Relaxed structures from a DFT study of N on O's site near the interface of amorphous Al2O3 on amorphous In3GaZn2O8

They can include metastable forms and reference structures, such as a clean host or a free molecule. Learned potentials proposed many of the starting structures, and made any amorphous part.

A periodic cell (Al52Ga10In30NO157Zn20, charge +2, net moment 1 μB), relaxed in r2SCAN:
270
Lattice="11 0 0 0 11 0 0 0 26.1985" pbc="T T T"
O 0.328 10.083 0.214
O 7.533 9.484 0.255
In 8.238 3.527 0.394
In 2.553 3.765 0.631
O 5.541 7.169 0.615
Zn 6.909 0.243 0.795
Zn 3.581 0.356 0.77
O 9.226 5.194 0.998
Ga 5.731 5.284 1.037
In 3.472 7.468 1.095
In 9.395 9.128 1.071
O 5.981 3.21 1.152
O 1.323 7.75 1.162
O 3.854 5.231 1.417
In 0.087 6.054 1.399
Zn 0.054 2.454 1.606
O 9.19 2.249 1.705
O 3.278 9.687 1.733
O 3.301 2.054 1.919
Zn 1.344 9.724 1.95
O 1.049 3.999 2.269
O 5.847 0.12 2.441
O 9.457 7.512 2.409
O 0.873 0.818 2.546
O 8.867 10.529 2.582
Zn 8.462 5.753 2.693
In 5.337 2.136 2.783
O 6.529 5.644 2.755
O 3.962 7.281 3.166
Zn 4.13 5.199 3.403
Ga 10.347 0.126 3.48
Ga 2.341 1.555 3.465
Zn 8.886 2.752 3.519
O 0.585 6.539 3.624
O 0.261 9.468 3.64
In 4.305 9.478 3.55
O 7.178 1.983 3.925
O 9.455 4.53 3.997
Ga 10.217 7.768 4.111
In 7.281 10.714 4.125
O 4.709 3.536 4.215
O 6.164 8.946 4.226
O 3.523 0.366 4.284
In 0.659 4.463 4.304
Zn 2.33 7.147 4.272
In 6.416 6.908 4.543
O 10.073 1.525 4.603
O 2.67 5.314 4.827
O 1.781 2.587 4.899
O 8.554 7.149 5.009
O 2.975 8.721 5.237
Zn 1.216 9.519 5.363
In 6.34 2.887 5.603
O 8.837 10.18 5.588
O 6.866 5 5.668
O 10.867 8.134 5.913
Zn 4.318 0.492 6.028
O 6.344 0.506 5.967
In 8.976 5.043 6.021
In 3.175 3.872 6.131
O 0.116 4.845 6.311
O 5.231 6.978 6.301
In 9.198 1.06 6.447
Zn 1.207 1.598 6.53
O 4.537 2.37 6.601
O 8.185 2.969 6.719
In 8.879 8.422 6.813
O 1.268 10.664 6.872
Zn 0.418 6.583 7.034
In 3.901 8.258 7.124
Zn 5.898 5.486 7.29
O 10.659 1.876 7.611
O 9.387 6.469 7.64
O 4.322 10.308 7.631
O 2.151 2.886 7.755
O 1.808 7.76 7.901
O 7.218 8.77 8.037
In 6.458 10.764 7.958
O 4.223 4.727 8.071
Ga 0.975 9.479 8.214
O 8.371 0.579 8.356
In 4.065 2.576 8.657
In 7.817 2.779 8.786
O 5.987 1.722 8.898
O 6.888 4.818 8.909
O 10.229 9.211 8.86
In 0.444 3.014 9.096
Zn 8.648 5.676 9.212
O 4.381 8.021 9.278
O 9.504 3.921 9.695
Zn 2.344 7.473 9.823
In 3.959 10.14 9.834
O 1.843 9.688 9.853
O 3.268 1.159 10.008
In 4.919 5.238 10.003
In 6.607 8.222 9.952
In 9.39 0.069 10.065
O 6.069 10.266 10.207
O 8.561 7.222 10.442
Ga 10.222 8.071 10.39
O 10.898 1.388 10.495
O 1.769 3.707 10.548
Zn 1.511 0.417 10.735
O 4.719 3.299 10.715
O 0.596 6.903 10.674
O 8.037 1.675 10.84
Zn 6.047 1.531 10.869
O 3.267 6.227 11.09
O 6.074 6.511 11.162
Ga 3.155 2.655 11.463
O 9.862 9.551 11.549
In 9.147 3.153 11.667
In 1.525 5.308 11.895
O 3.762 9.533 11.956
Zn 7.869 6.454 12.177
In 4.514 7.492 12.275
O 2.297 1.214 12.367
O 5.424 1.222 12.655
O 8.153 4.629 12.745
O 6.266 8.592 12.669
Zn 5.525 10.345 12.712
O 10.812 3.34 12.785
O 2.759 3.776 13.001
Ga 9.881 8.967 13.313
Ga 1.224 2.211 13.383
O 8.669 7.584 13.54
In 2.434 9.508 13.558
O 0.587 8.401 13.712
O 0.575 5.67 13.773
O 3.347 7.529 13.921
O 0.135 0.649 14.067
Ga 6.111 1.857 14.226
O 5.825 3.714 14.237
O 7.977 2.278 14.363
Zn 3.957 4.23 14.424
Al 7.616 4.154 14.388
Al 10.809 4.217 14.35
In 7.098 8.541 14.592
N 1.134 10.898 14.583
O 6.37 10.524 14.695
Al 0.697 7.05 14.842
O 9.324 9.86 14.888
O 0.944 3.033 14.964
O 9.377 4.452 15.321
In 9.291 0.978 15.437
O 7.237 5.662 15.391
O 2.982 9.367 15.646
O 4.059 5.722 15.807
Al 3.6 7.607 15.77
O 10.235 7.205 15.853
O 5.593 7.678 15.911
O 5.356 1.572 15.974
O 1.907 6.778 16.049
Al 8.827 6.131 16.135
O 3.055 3.493 16.332
Al 9.765 8.874 16.349
Al 6.17 0.042 16.367
Al 5.728 5.833 16.408
Al 1.797 10.454 16.38
O 8.107 8.186 16.633
Al 1.248 2.64 16.701
Al 2.396 5.165 16.687
O 10.414 2.064 16.836
O 7.869 0.303 16.884
O 2.076 1.101 16.865
Al 4.568 2.821 17.006
O 0.229 9.696 16.991
O 0.636 4.366 17.085
O 5.703 4.171 17.254
Al 9.75 3.666 17.36
O 5.48 9.795 17.386
Al 6.503 8.222 17.505
O 8.832 5.23 17.669
O 8.014 2.889 17.783
O 3.779 7.735 17.801
O 6.528 6.405 17.99
Al 7.218 4.441 18.164
O 2.56 10.21 18.2
Al 7.893 1.25 18.394
O 2.54 5.323 18.435
Al 4.067 9.367 18.351
O 4.179 1.981 18.476
Al 2.514 1.099 18.745
O 1.423 2.594 18.725
Al 0.789 9.618 18.737
Al 2.678 6.97 18.963
Al 1.073 4.417 19.081
O 6.43 0.614 19.16
O 10.179 3.526 19.17
O 1.288 7.999 19.176
O 6.806 8.557 19.241
O 10.112 9.119 19.321
O 9.3 0.915 19.403
O 0.788 0.249 19.525
Al 10.852 1.883 19.504
O 0.009 5.789 19.474
Al 7.167 6.826 19.725
O 7.446 4.743 19.903
Al 9.395 5.062 19.949
Al 5.032 1.541 20.004
Al 10.611 7.458 19.951
O 8.875 6.831 20.06
O 4.492 9.36 20.128
Al 6.337 9.998 20.306
Al 9.425 10.385 20.3
O 3.296 0.875 20.429
O 3.401 6.805 20.552
O 1.819 4.326 20.874
O 5.888 6.409 20.888
O 5.871 2.837 20.979
O 7.92 10.243 21.091
O 0.426 1.943 21.234
Al 6.089 4.647 21.334
Al 4.789 7.776 21.319
O 5.521 0.366 21.391
Al 0.927 0.234 21.474
O 2.01 9.829 21.524
Al 3.741 10.46 21.509
O 9.795 4.662 21.635
Al 2.908 5.514 21.64
O 0.087 7.464 21.657
O 10.377 10.457 21.749
O 6.132 8.802 21.962
Al 1.344 3.124 22.08
O 4.327 4.595 22.205
Al 6.471 1.678 22.316
Al 1.647 8.181 22.398
Al 0.066 5.778 22.536
O 3.585 8.332 22.579
O 8.134 2.29 22.685
Al 7.508 9.588 22.679
O 7.142 4.86 22.832
O 1.853 6.332 22.791
O 2.732 2.44 22.998
Al 8.769 4.083 22.96
O 0.613 4.074 23.323
O 3.933 10.929 23.308
O 0.986 0.459 23.421
Al 10.406 10.021 23.439
Al 4.11 3.419 23.514
O 8.939 8.917 23.484
O 6.978 0.098 23.572
O 5.548 2.395 23.692
O 9.799 5.894 23.801
Al 2.615 0.895 23.884
O 0.708 8.841 23.87
O 4.963 6.463 24.05
Al 6.507 5.778 24.229
Al 4.097 7.928 24.208
Al 8.519 1.524 24.267
Al 9.208 7.39 24.43
Al 5.364 10.816 24.361
O 9.802 0.337 24.58
O 9.306 3.362 24.59
O 7.509 7.126 24.844
O 5.342 9.111 24.822
Al 0.031 3.885 24.954
O 3.977 3.404 25.298
O 2.774 8.054 25.345
Al 0.496 0.63 25.368
O 2.312 0.641 25.561
Al 5.657 2.602 25.59
O 6.551 4.616 25.568
Al 0.985 8.426 25.626
O 7.428 1.796 25.656
O 5.155 0.778 25.844
O 10.232 7.777 25.811
Al 6.509 8.224 25.828
O 0.43 2.362 25.85
O 0.994 4.977 25.962

A periodic cell (Al52Ga10In30NO157Zn20, charge +3), relaxed in r2SCAN:
270
Lattice="11 0 0 0 11 0 0 0 26.1985" pbc="T T T"
O 0.341 10.059 0.217
O 7.54 9.475 0.259
In 8.232 3.529 0.441
O 5.522 7.141 0.6
In 2.56 3.756 0.65
Zn 6.963 0.248 0.845
Zn 3.597 0.352 0.803
O 9.223 5.204 1.002
Ga 5.725 5.265 1.063
In 3.462 7.45 1.118
In 9.399 9.109 1.092
O 5.984 3.204 1.171
O 1.318 7.726 1.169
O 3.851 5.219 1.436
In 0.098 6.019 1.429
Zn 0.057 2.451 1.621
O 9.194 2.251 1.733
O 3.274 9.669 1.739
O 3.292 2.055 1.923
Zn 1.342 9.715 1.966
O 1.033 4.016 2.275
O 5.842 0.123 2.446
O 9.45 7.503 2.422
O 0.863 0.814 2.549
O 8.845 10.542 2.565
Zn 8.46 5.753 2.71
In 5.329 2.132 2.807
O 6.529 5.644 2.761
O 3.958 7.265 3.182
Zn 4.116 5.193 3.429
Ga 10.325 0.13 3.479
Ga 2.329 1.556 3.47
Zn 8.876 2.756 3.551
O 0.575 6.537 3.646
O 0.233 9.467 3.629
In 4.295 9.476 3.565
O 7.17 1.986 3.947
O 9.445 4.535 4.019
Ga 10.197 7.761 4.13
In 7.262 10.715 4.144
O 4.693 3.529 4.228
O 6.159 8.938 4.212
O 3.523 0.379 4.277
In 0.643 4.463 4.332
Zn 2.324 7.142 4.293
O 10.067 1.521 4.615
In 6.405 6.906 4.56
O 2.653 5.313 4.849
O 1.763 2.596 4.892
O 8.539 7.15 5.028
O 2.971 8.731 5.227
Zn 1.202 9.515 5.34
In 6.315 2.883 5.631
O 8.814 10.186 5.591
O 6.836 5.003 5.678
O 10.851 8.144 5.918
Zn 4.27 0.526 6.043
O 6.3 0.507 5.963
In 8.946 5.045 6.047
In 3.158 3.874 6.156
O 0.094 4.835 6.347
O 5.225 7.006 6.325
In 9.164 1.068 6.457
Zn 1.174 1.59 6.502
O 4.512 2.386 6.64
O 8.161 2.976 6.742
In 8.858 8.439 6.839
O 1.302 10.668 6.836
Zn 0.389 6.591 7.036
In 3.897 8.297 7.125
Zn 5.86 5.49 7.3
O 10.654 1.813 7.624
O 2.117 2.85 7.742
O 9.365 6.478 7.657
O 4.274 10.347 7.652
O 1.808 7.786 7.865
In 6.41 10.801 7.965
O 4.184 4.741 8.092
O 7.191 8.819 8.063
Ga 0.963 9.501 8.179
O 8.326 0.594 8.358
In 3.981 2.606 8.72
In 7.755 2.787 8.821
O 10.213 9.227 8.802
O 5.904 1.726 8.888
O 6.868 4.827 8.901
In 0.382 3.055 9.065
Zn 8.652 5.642 9.234
O 4.36 8.086 9.31
O 9.46 3.881 9.713
Zn 2.341 7.42 9.739
O 1.815 9.759 9.821
In 3.927 10.156 9.846
In 4.947 5.211 10.025
In 6.605 8.271 9.979
In 9.33 0.096 10.075
O 3.261 1.177 10.21
Ga 10.227 8.076 10.316
O 6.011 10.317 10.261
O 1.875 3.621 10.422
O 8.563 7.25 10.409
O 10.84 1.435 10.488
Zn 1.451 0.499 10.619
O 0.588 6.895 10.574
O 4.735 3.283 10.737
O 7.935 1.663 10.813
Zn 5.969 1.551 10.889
O 3.254 6.233 11.011
O 6.08 6.538 11.137
O 9.905 9.565 11.487
Ga 3.16 2.674 11.584
In 9.155 2.989 11.768
In 1.492 5.234 11.752
O 3.695 9.56 12.034
Zn 7.918 6.445 12.105
In 4.47 7.549 12.161
O 2.018 1.087 12.505
O 10.965 3.704 12.469
O 8.076 4.609 12.622
O 6.226 8.646 12.582
O 5.2 1.311 12.704
Zn 5.553 10.43 12.767
O 2.848 3.931 12.905
O 9.847 1.427 13.244
Ga 0.595 1.999 13.291
Ga 9.861 9.076 13.261
In 2.26 9.867 13.402
O 8.677 7.667 13.489
O 0.638 5.863 13.658
O 0.638 8.592 13.722
O 3.711 6.95 13.933
Zn 3.989 4.971 14.005
Al 10.865 4.389 14.119
Ga 5.782 2.204 14.192
O 5.676 4.051 14.164
Al 7.537 4.289 14.281
O 7.602 2.494 14.519
In 6.998 8.419 14.522
N 1.217 0.471 14.591
O 6.396 10.428 14.631
O 0.858 3.112 14.776
Al 0.725 7.154 14.784
O 9.562 10.026 14.852
O 9.404 4.576 15.05
In 9.07 1.142 15.175
O 2.993 9.218 15.339
O 7.265 5.755 15.37
O 1.696 0.774 15.745
Al 3.657 7.469 15.711
O 10.243 7.27 15.799
O 5.19 1.567 15.909
O 5.573 7.639 15.947
Al 8.939 6.044 16.009
O 1.92 6.752 15.975
O 4.05 5.654 16.082
Al 6.163 0.077 16.226
Al 9.762 8.943 16.246
O 2.91 3.354 16.446
Al 5.769 5.79 16.433
Al 1.152 2.687 16.504
Al 2.015 10.073 16.461
O 10.368 2.062 16.648
O 8.101 8.383 16.565
Al 2.392 5.117 16.68
O 7.825 0.403 16.773
Al 4.519 2.838 17.014
O 0.363 9.626 16.968
O 0.595 4.348 17.098
O 5.772 4.102 17.242
O 5.538 9.832 17.316
Al 9.773 3.586 17.398
Al 6.562 8.263 17.461
O 8.867 5.162 17.559
O 3.633 7.924 17.754
O 8.096 2.858 17.886
O 2.827 10.572 17.943
O 6.58 6.405 17.977
Al 7.27 4.404 18.151
Al 4.178 9.469 18.349
Al 7.919 1.191 18.351
O 1.406 2.259 18.387
O 2.462 5.385 18.425
O 4.201 1.999 18.538
Al 0.594 9.584 18.758
Al 2.652 7.04 18.933
Al 2.621 1.103 18.973
Al 1.005 4.476 19.032
O 6.479 0.584 19.185
O 10.325 3.477 19.176
O 1.26 8.062 19.198
O 6.78 8.56 19.225
O 9.37 0.834 19.334
O 9.997 9.098 19.325
Al 10.923 1.778 19.442
O 0.895 0.121 19.549
O 10.948 5.817 19.457
Al 7.147 6.824 19.704
O 7.489 4.722 19.884
Al 5.127 1.539 20.047
Al 9.373 5.05 19.989
Al 10.546 7.454 19.997
O 8.839 6.822 20.101
O 4.483 9.402 20.119
Al 6.348 9.984 20.336
Al 9.397 10.381 20.356
O 3.404 6.81 20.504
O 3.353 0.897 20.555
O 1.821 4.258 20.776
O 5.885 6.374 20.864
O 5.943 2.82 21.01
O 0.53 1.888 21.146
O 7.914 10.241 21.145
Al 6.109 4.625 21.348
Al 4.79 7.731 21.33
O 5.556 0.35 21.419
Al 2.909 5.473 21.55
Al 0.96 0.188 21.553
O 9.81 4.629 21.637
O 2.054 9.806 21.571
Al 3.786 10.432 21.588
O 0.071 7.464 21.676
O 10.395 10.431 21.769
O 6.127 8.778 21.934
Al 1.36 3.1 22.058
O 4.324 4.57 22.15
Al 6.507 1.651 22.383
Al 1.661 8.162 22.413
Al 0.064 5.759 22.546
O 3.604 8.298 22.588
O 8.17 2.274 22.725
O 1.856 6.284 22.714
Al 7.472 9.566 22.723
O 7.158 4.856 22.837
O 2.753 2.461 22.998
Al 8.79 4.094 22.997
O 0.61 4.043 23.302
O 1.026 0.49 23.416
O 3.955 10.929 23.352
Al 4.127 3.445 23.522
O 8.917 8.883 23.492
Al 10.374 9.97 23.467
O 6.952 0.072 23.596
O 5.566 2.42 23.707
O 9.774 5.868 23.785
Al 2.649 0.928 23.912
O 0.713 8.828 23.874
O 4.96 6.413 24.009
Al 6.508 5.753 24.247
Al 4.109 7.882 24.227
Al 8.588 1.563 24.321
Al 5.369 10.792 24.422
Al 9.194 7.357 24.452
O 9.83 0.317 24.581
O 9.334 3.356 24.617
O 5.353 9.072 24.823
O 7.498 7.104 24.862
Al 0.067 3.846 24.96
O 3.978 3.401 25.304
O 2.771 8.008 25.341
Al 0.525 0.6 25.385
O 2.333 0.622 25.575
Al 5.667 2.603 25.607
O 6.55 4.59 25.577
Al 0.986 8.402 25.642
O 7.453 1.789 25.677
O 10.23 7.768 25.805
O 5.167 0.781 25.872
O 0.442 2.33 25.859
Al 6.515 8.209 25.86
O 1.005 4.959 25.953

A periodic cell (Al52Ga10In30NO157Zn20, charge +3, net moment 2 μB), relaxed in r2SCAN:
270
Lattice="11 0 0 0 11 0 0 0 26.1985" pbc="T T T"
O 0.321 10.077 0.213
O 7.531 9.483 0.258
In 8.233 3.525 0.401
In 2.549 3.764 0.632
O 5.533 7.161 0.602
Zn 6.908 0.244 0.794
Zn 3.579 0.355 0.77
O 9.221 5.191 0.996
Ga 5.727 5.281 1.033
In 3.468 7.464 1.092
In 9.394 9.127 1.069
O 5.984 3.213 1.155
O 1.323 7.747 1.164
O 3.851 5.228 1.418
In 0.082 6.053 1.394
Zn 0.052 2.455 1.605
O 9.189 2.242 1.707
O 3.276 9.683 1.728
O 3.302 2.052 1.92
Zn 1.342 9.72 1.944
O 1.048 3.997 2.272
O 5.844 0.116 2.444
O 9.455 7.509 2.405
O 0.87 0.814 2.541
O 8.865 10.527 2.585
Zn 8.458 5.753 2.689
In 5.335 2.135 2.78
O 6.524 5.644 2.754
O 3.972 7.279 3.163
Zn 4.13 5.196 3.397
Ga 10.346 0.128 3.476
Ga 2.337 1.547 3.459
Zn 8.89 2.751 3.518
In 4.313 9.479 3.536
O 0.582 6.536 3.626
O 0.257 9.466 3.634
O 7.181 1.98 3.919
O 9.454 4.529 3.995
Ga 10.218 7.769 4.102
In 7.284 10.713 4.12
O 4.706 3.532 4.223
O 6.162 8.95 4.241
O 3.517 0.358 4.282
In 0.655 4.462 4.304
Zn 2.332 7.142 4.253
In 6.408 6.907 4.532
O 10.08 1.525 4.609
O 2.666 5.313 4.824
O 1.777 2.577 4.897
O 8.55 7.146 5.001
O 2.979 8.711 5.228
Zn 1.222 9.514 5.343
In 6.354 2.879 5.598
O 8.836 10.185 5.589
O 6.867 4.988 5.665
O 10.866 8.137 5.911
Zn 4.324 0.482 6.014
O 6.349 0.512 5.969
In 8.973 5.052 6.012
In 3.189 3.845 6.09
O 0.106 4.832 6.321
O 5.246 6.976 6.306
In 9.205 1.058 6.45
Zn 1.21 1.58 6.521
O 4.55 2.357 6.6
O 8.203 2.967 6.723
In 8.869 8.422 6.789
O 1.313 10.649 6.857
Zn 0.413 6.58 7.02
In 3.892 8.244 7.101
Zn 5.901 5.473 7.283
O 9.38 6.484 7.635
O 4.333 10.3 7.631
O 10.684 1.781 7.662
O 2.156 2.885 7.738
O 1.796 7.757 7.905
O 7.215 8.792 8.022
In 6.455 10.78 7.959
O 4.23 4.716 8.074
Ga 0.963 9.479 8.195
O 8.358 0.588 8.365
In 4.07 2.58 8.639
In 7.821 2.787 8.781
O 5.982 1.715 8.928
O 6.896 4.825 8.917
O 10.224 9.231 8.869
In 0.463 3.022 9.074
Zn 8.663 5.681 9.209
O 4.364 7.988 9.255
O 9.537 3.934 9.669
Zn 2.345 7.46 9.813
O 1.824 9.718 9.836
In 3.93 10.13 9.789
In 6.598 8.176 9.891
In 9.411 0.089 10.048
O 3.264 1.171 10.015
In 4.916 5.257 9.989
O 6.027 10.19 10.268
Ga 10.219 8.088 10.392
O 10.883 1.431 10.545
O 1.802 3.687 10.55
O 8.565 7.226 10.451
Zn 1.488 0.426 10.742
O 4.745 3.322 10.73
O 0.598 6.922 10.693
O 8.046 1.715 10.839
Zn 6.068 1.722 10.915
O 3.261 6.214 11.101
O 6.081 6.521 11.168
Ga 3.191 2.608 11.423
In 9.216 3.163 11.641
O 9.883 9.572 11.56
In 1.5 5.306 11.876
O 3.709 9.495 11.921
Zn 7.885 6.461 12.194
In 4.523 7.465 12.283
O 2.287 1.189 12.399
Zn 5.574 10.345 12.404
O 5.416 1.195 12.635
O 10.895 3.456 12.731
O 8.163 4.616 12.727
O 6.218 8.608 12.737
O 2.793 3.749 13.003
Ga 1.381 2.409 13.336
Ga 9.87 8.992 13.322
O 8.647 7.632 13.555
In 2.474 9.416 13.554
O 0.618 5.689 13.805
O 0.597 8.453 13.758
O 3.355 7.484 13.934
O 0.132 0.61 13.993
O 5.829 3.623 14.22
Ga 6.121 1.728 14.252
O 7.983 2.258 14.354
Al 7.592 4.122 14.359
Zn 4.005 4.194 14.449
Al 10.805 4.241 14.352
N 1.075 0.014 14.545
In 7.076 8.638 14.614
O 6.464 10.662 14.759
Al 0.701 7.068 14.872
O 9.355 9.906 14.91
O 0.884 2.987 14.953
O 9.362 4.454 15.291
O 7.215 5.638 15.367
In 9.174 0.986 15.511
O 2.995 9.384 15.594
O 4.06 5.709 15.814
Al 3.621 7.587 15.785
O 10.22 7.212 15.852
O 5.587 7.684 15.911
O 5.345 1.58 16.032
Al 8.815 6.111 16.097
O 1.915 6.8 16.073
O 3.037 3.485 16.317
Al 5.733 5.833 16.41
Al 9.768 8.884 16.361
Al 6.171 0.074 16.458
Al 1.88 10.424 16.452
O 8.094 8.23 16.617
Al 1.235 2.632 16.696
Al 2.385 5.163 16.684
O 2.066 1.091 16.841
O 10.395 2.055 16.824
O 7.871 0.278 16.988
Al 4.551 2.832 17.034
O 0.278 9.693 16.959
O 0.625 4.362 17.054
O 5.693 4.178 17.267
Al 9.747 3.666 17.363
O 5.464 9.781 17.392
Al 6.509 8.224 17.509
O 8.823 5.225 17.64
O 8.009 2.883 17.792
O 3.769 7.735 17.8
O 6.537 6.412 17.982
Al 7.216 4.442 18.163
O 2.586 10.204 18.194
O 2.529 5.314 18.431
Al 4.085 9.346 18.392
Al 7.879 1.268 18.465
O 4.148 2 18.505
O 1.41 2.593 18.704
Al 0.784 9.617 18.741
Al 2.505 1.105 18.771
Al 2.67 6.961 18.966
Al 1.068 4.414 19.09
O 6.395 0.616 19.167
O 10.18 3.527 19.166
O 1.285 8 19.168
O 6.796 8.557 19.247
O 10.105 9.126 19.293
O 9.299 0.925 19.442
O 0.799 0.253 19.505
Al 10.849 1.884 19.516
O 0.003 5.79 19.46
Al 7.164 6.825 19.728
O 7.452 4.744 19.898
Al 10.606 7.457 19.944
Al 5.011 1.539 20.03
Al 9.391 5.064 19.956
O 8.873 6.835 20.051
O 4.488 9.348 20.15
Al 6.326 9.987 20.333
Al 9.418 10.376 20.307
O 3.284 0.859 20.446
O 3.397 6.8 20.554
O 1.813 4.32 20.871
O 5.883 6.399 20.883
O 5.874 2.831 20.984
O 7.915 10.241 21.098
O 0.435 1.938 21.23
Al 6.086 4.64 21.34
Al 4.79 7.758 21.341
O 5.513 0.359 21.405
Al 0.931 0.23 21.486
O 1.999 9.816 21.512
Al 3.732 10.437 21.535
O 9.797 4.658 21.632
Al 2.903 5.507 21.641
O 0.083 7.46 21.648
O 10.382 10.446 21.743
O 6.136 8.792 21.965
Al 1.341 3.122 22.086
O 4.322 4.586 22.202
Al 6.474 1.671 22.33
Al 1.639 8.178 22.398
Al 0.062 5.777 22.537
O 3.581 8.348 22.578
O 8.136 2.293 22.689
Al 7.504 9.586 22.692
O 7.141 4.861 22.831
O 1.848 6.332 22.787
O 2.729 2.441 23.002
Al 8.771 4.093 22.967
O 0.609 4.075 23.324
O 3.925 10.927 23.321
O 0.989 0.456 23.414
Al 10.404 10.018 23.441
Al 4.108 3.417 23.518
O 8.939 8.916 23.488
O 6.971 0.096 23.574
O 5.544 2.393 23.695
O 9.784 5.889 23.793
Al 2.611 0.9 23.893
O 0.705 8.837 23.868
O 4.965 6.476 24.011
Al 6.501 5.78 24.225
Al 4.095 7.935 24.209
Al 8.53 1.538 24.273
Al 9.203 7.385 24.433
Al 5.36 10.82 24.369
O 9.805 0.339 24.577
O 9.307 3.362 24.595
O 7.504 7.126 24.845
O 5.34 9.113 24.825
Al 0.031 3.881 24.958
O 3.974 3.404 25.301
O 2.77 8.047 25.342
Al 0.491 0.626 25.375
O 2.304 0.637 25.567
Al 5.657 2.607 25.591
O 6.539 4.613 25.561
Al 0.982 8.419 25.625
O 7.428 1.796 25.657
O 10.232 7.767 25.811
Al 6.507 8.225 25.83
O 5.153 0.782 25.851
O 0.429 2.359 25.851
O 0.992 4.976 25.962
